{"formula": "V3B4", "sg": "Immm, #71", "case": "in the Mo3B4 lattice", "xc": "HSE06 hybrid DFT", "density of states within about 0.2 eV of the Fermi energy [states/eV per atom]": 0.344}